Crystal & Symmetry & Case & Method & Remark & Result & observed \\
\hline
rock-salt zinc monoxide & Fm$\bar{3}$m, #225 & - & DFT-PBE & doubtful & hole eff. mass (directional harmonic avg.) 0.795 m_0 & ZnO (P63mc): hole mass 0.59 m_e (overall value) \\
Al$_2$GaPAs$_2$ & P3m1, #156 & -1.5% uniaxial strain along [0001] & DFT-PBE & - & hole eff. mass (directional harmonic avg.) 0.193 m_0; energy relative to the unstrained structure 2.154 meV atom⁻¹; applied uniaxial stress (σ > 0 for tension) -1.982 GPa & - \\
Ge$_2$SiN$_4$ & Cc, #9 & +3.38% shear strain between [010] and [001] & DFT-PBEsol & doubtful & hole eff. mass (directional harmonic avg.) 1.343 m_0 & - \\
Al$_8$Te$_4$Se$_3$S & P3m1, #156 & -2.4% biaxial strain in the (0001) plane & PBE+D3(BJ) & - & hole eff. mass (directional harmonic avg.) 0.320 m_0; energy relative to the unstrained structure 10.48 meV atom⁻¹; avg. in-plane stress (+ = tension) -2.594 GPa & - \\
GaInSSe & P3m1, #156 & +1.5% biaxial strain in the (0001) plane & GLLB-SC & - & hole eff. mass (directional harmonic avg.) 0.284 m_0 & - \\
MgGaAlO$_4$ & R3m, #160 & at 3 GPa & DFT-r2SCAN & - & hole eff. mass (directional harmonic avg.) 1.138 m_0 & - \\
WMoS$_4$ & - & 2D sheet, +4.5% uniaxial strain in its plane, at right angles to a shortest lattice vector & PW91 & - & hole eff. mass (directional harmonic avg.) 2.005 m_0 & - \\
ilmenite zinc tin trioxide & - & - & DFT-PBE & doubtful & hole eff. mass (directional harmonic avg.) 2.530 m_0 & - \\
KScTi2O6 & Amm2 & on the lattice of KScZr2O6 & LAK & - & hole eff. mass (directional harmonic avg.) 1.858 m_0 & - \\
In$_2$PO$_5$ & P$\bar{1}$, #2 & -1.5% biaxial strain in the (001) plane & DFT-PBE & doubtful & hole eff. mass (directional harmonic avg.) 2.453 m_0 & - \\
rhombohedral AlBiO$_3$ & - & +1.8% shear strain between [0001] and [1-100] & DFT-PBE & doubtful & hole eff. mass (directional harmonic avg.) 1.944 m_0 & - \\
SnGe$_4$SeTe$_4$ & Cm, #8 & -3% biaxial strain in the (100) plane & r²SCAN+rVV10 & doubtful: the gap is so narrow that the bands may be inverted & hole eff. mass (directional harmonic avg.) 0.159 m_0 & - \\
P2Se5 & Fdd2 & -2.4% biaxial strain in the (100) plane & optB88-vdW & - & hole eff. mass (directional harmonic avg.) 1.181 m_0; energy relative to the unstrained structure 2.819 meV atom⁻¹; avg. in-plane stress (+ = tension) -0.705 GPa & - \\
Zr$_3$Si$_3$N$_8$ & C2, #5 & - & DFT-r2SCAN & doubtful & hole eff. mass (directional harmonic avg.) 1.548 m_0 & - \\
Ti$_2$CaPbO$_6$ & P4/mmm, #123 & - & mBJ & - & hole eff. mass (directional harmonic avg.) 0.572 m_0 & - \\
3C-carborundum & F$\bar{4}$3m, #216 & -3% biaxial strain in the (111) plane & PBE+D3 & - & hole eff. mass (directional harmonic avg.) 0.521 m_0; energy relative to the unstrained structure 38.40 meV atom⁻¹; avg. in-plane stress (+ = tension) -19.91 GPa & unstrained SiC (3C, F-43m): hole mass 0.45 m_e \\
GaAlCu$_2$S$_4$ & I$\bar{4}$, #82 & - & PBE+D3(BJ) & - & hole eff. mass (directional harmonic avg.) 0.511 m_0 & - \\
GeSi$_2$N$_4$ & Pm, #6 & +1.6% biaxial strain in the (001) plane & GFN1-xTB (tight binding) & - & hole eff. mass (directional harmonic avg.) 1.931 m_0; energy relative to the unstrained structure 5.035 meV atom⁻¹; avg. in-plane stress (+ = tension) 4.284 GPa & - \\
zirconium disulphide & P$\bar{3}$m1, #164 & -1.5% biaxial strain in the (0001) plane, other dimensions held & TASK & - & hole eff. mass (directional harmonic avg.) 0.651 m_0 & - \\
HfGeSi2O8 & I-4m2 & - & LAK & - & hole eff. mass (directional harmonic avg.) 2.072 m_0 & - \\
SnSi$_4$Ge$_5$ & I$\bar{4}$m2, #119 & - & DFT (LDA) & doubtful: the gap is so narrow that the bands may be inverted & hole eff. mass (directional harmonic avg.) 0.139 m_0 & - \\
GaAl2N3 & Cm & -1.5% biaxial strain in the (010) plane & DFT-PBEsol & - & hole eff. mass (directional harmonic avg.) 0.654 m_0; energy relative to the unstrained structure 6.091 meV atom⁻¹; avg. in-plane stress (+ = tension) -5.923 GPa & - \\
TaLi$_2$AsO$_6$ & R3, #146 & +2.4% biaxial strain in the (0001) plane & DFT-PBE & - & hole eff. mass (directional harmonic avg.) 3.232 m_0; energy relative to the unstrained structure 9.151 meV atom⁻¹; avg. in-plane stress (+ = tension) 6.009 GPa & - \\
Zn$_2$Cd$_2$MgS$_5$ & C2/m, #12 & - & DFT-PBE & doubtful: the gap is so narrow that the bands may be inverted & hole eff. mass (directional harmonic avg.) 0.477 m_0 & - \\
magnesium monoxide & - & +2% biaxial strain in the (001) plane & DFT-PBEsol & - & hole eff. mass (directional harmonic avg.) 0.816 m_0; energy relative to the unstrained structure 6.869 meV atom⁻¹; avg. in-plane stress (+ = tension) 5.898 GPa & - \\
MgZnH3F & Amm2 & - & DFT-PBEsol & - & hole eff. mass (directional harmonic avg.) 0.593 m_0 & - \\
HfCu$_3$TlSe$_4$ & P$\bar{4}$3m, #215 & - & DFT-PBEsol & - & hole eff. mass (directional harmonic avg.) 0.750 m_0 & - \\
beta-TaNO & P21/c & -4.5% biaxial strain in the (001) plane & DFT-PBE & - & hole eff. mass (directional harmonic avg.) 1.374 m_0; energy relative to the unstrained structure 79.40 meV atom⁻¹; avg. in-plane stress (+ = tension) -26.84 GPa & - \\
MoW$_3$Se$_6$Te$_2$ & Pmm2, #25 & - & PBE+D3(BJ) & doubtful & hole eff. mass (directional harmonic avg.) 1.044 m_0 & - \\
GaAl$_2$InS$_6$ & R3, #146 & +3.6% biaxial strain in the (11-20) plane & DFT (LDA) & - & hole eff. mass (directional harmonic avg.) 0.597 m_0; energy relative to the unstrained structure 22.42 meV atom⁻¹; avg. in-plane stress (+ = tension) 5.395 GPa & - \\
Ge$_3$Si$_3$N$_8$ & C2, #5 & - & DFT (LDA) & doubtful & hole eff. mass (directional harmonic avg.) 1.387 m_0 & - \\
Pt$_2$Sn$_2$S$_7$Se & Cm, #8 & -3% uniaxial strain along [010], other dimensions held & DFT-PBE & - & hole eff. mass (directional harmonic avg.) 0.650 m_0; energy relative to the unstrained structure 6.566 meV atom⁻¹; applied uniaxial stress (σ > 0 for tension) -2.989 GPa & - \\